Computed values

Task: estimate the r²SCAN result for elemental tantalum (space group Im-3m, No. 229) (pure shear stress on the (110) plane in the [1-11] direction) (remark: the structure may change to another form before the highest stress).
Answer: shortest Ta-Ta distance (among the unstrained crystal's neighbours, at the highest stress) 2.79 Å and longest Ta-Ta distance (among the unstrained crystal's neighbours, at the highest stress) 3.65 Å